DFT results

At the HSEsol level, ordered NaCdAs0.5P0.5 in #115 shows a calculated minimum vertical band gap of 0.443 eV.